With HSE06-D3(BJ) on r2SCAN+rVV10 geometries, we obtain for one N2 molecule on free-standing monolayer h-BN with a divacancy (in its physisorption well) (remark: the molecule can also react with the sheet) a computed gap between the filled and empty levels at Γ (in a periodic sheet of 70 atoms) of 3.51 eV. Calculations on one He atom on free-standing monolayer 1H-MoS2 with a vacancy of one Mo and all its six S neighbours (at the transition state for passing through) with r2SCAN+rVV10 yield a computed gap between the filled and empty levels at Γ (in a periodic sheet of 74 atoms) of 0.32 eV. Calculations on single O atom on free-standing 1L h-BN with a 5-7-7-5 Stone–Wales defect (the relaxed defect's two sides differ, and one is called the upper, at its deepest site) with r2SCAN+rVV10 (remark: bonds of the sheet break open; new bonds form within the sheet; the atom heals the defect) yield a computed gap between the filled and empty levels at Γ (in a periodic sheet of 72 atoms) of 3.97 eV. With HSE06-D3(BJ) on r2SCAN+rVV10 geometries, we obtain for one Si atom on free-standing monolayer h-BN with a single B vacancy whose 3 rim atoms are replaced by O (at the transition state for permeation) (remark: bonds of the sheet break open) a computed gap between the filled and empty levels at Γ (in a periodic sheet of 71 atoms) of 2.48 eV. With HSE06-D3(BJ) on r2SCAN+rVV10 geometries, we obtain for one F atom on free-standing monolayer h-BN with a single N vacancy (the relaxed defect's two sides differ, and one is called the upper, where it lands from above) a computed gap between the filled and empty levels at Γ (in a periodic sheet of 71 atoms) of 4.98 eV.